Computed values

Crystal & Case & Method & Result \\
\hline
α-cristobalite SiO2(101) with 4.9 single silanols per nm² & etch step (*NH)SiF2(CH3) + H2O(g) → *NH2 + SiF2(CH3)(OH)(g) (H2O breaking the last Si-N back bond), 1.63 nm² cell & HSE06-D3(BJ)//r²SCAN+rVV10 & theoretical energy gap E$_g$ of the thin slab with its surface states prior to the reaction 6.91 eV; E$_{HOMO}$ − E$_{vac}$ of the slab before reaction -8.00 eV; position of the slab's lowest empty level prior to reaction, with the vacuum level set to zero -1.09 eV; theoretical thin-slab energy gap at the reaction saddle point, taking surface states into account 7.34 eV; theoretical thin-slab band gap including surface states after the reaction step and removal of any gaseous product 6.97 eV; vacuum-aligned highest occupied level of the product slab, free of gaseous products -8.25 eV \\
β-phase Si$_3$N$_4$(0001) at coverages of 6.0 NH$_2$ nm⁻² and 6.0 NH nm⁻² & reaction N-H* + ZnMe2 → N-ZnMe* + CH4 (first ligand exchange), 1.50 nm² supercell & r²SCAN+rVV10 & theoretical initial band gap E$_g$ of the thin slab with its surface states 3.70 eV; theoretical E$_{LUMO}$ − E$_{HOMO}$ of the thin slab in the TS configuration (surface states counted) 3.81 eV; theoretical band gap of the thin slab after the reaction step (surface states included, any gas-phase product removed) 3.66 eV \\